Simulation summary

Task: estimate the a learned potential, on a structure that the potential relaxed and DFT didn't result for YPd₂Be₅ in #166.
Answer: mean atomic volume of the structure optimised with a machine-learned potential and not with DFT 11.91 A^3/atom, energy of formation ΔEf from a machine-learned interatomic potential at the geometry optimized with that potential rather than DFT -0.389 eV atom⁻¹ and MLP-predicted formation energy with respect to competing phases for a structure relaxed by the MLP only, without DFT 92 meV per atom

Q: What does r²SCAN+rVV10 give for cubic perovskite RbPbF3 in Pm-3m?
A: The net magnetic moment μ is 0.00 μ_B/atom.